DFT results

otherwise H-passivated Si(001)-2×1 surface, reaction NH3(g) → NH2* + H* (dissociative adsorption) at the two atoms of one dimer (bare Ge and bare Ge), surface supercell of 2.36 nm² by transition-state theory on r2SCAN+rVV10 (remark: this method missed its lab check on barriers) -> log10(k/s⁻¹) from the adsorbed state at 800 °C 7.3, log10(k/s⁻¹) from the adsorbed state at 1000 °C 8.1